Calculations on AlInSSe2 monolayer (α-In2Se3 type, Se-Al-S-In-Se bottom to top) (the polar form is the one with its fourfold metal below, in a form that is polar, but stacked as AbBaC, on its own relaxed lattice) with DFT-PBEsol (remark: not checked against measurements) yield an energy measured from that of the polar configuration of 3.29 meV per 5-atom cell. Calculations on single-layer α-In2Se3-structured Al2Se2Te with atomic planes Se/Al/Te/Al/Se from the bottom up (in a form with sixfold metals and the middle anion off-centre, on its own relaxed lattice) with r²SCAN+rVV10 (remark: not checked against measurements; the gap closes away from the polar form, so it's sensitive to the k-mesh) yield an energy measured from that of the polar configuration of -5.50 meV per 5-atom cell.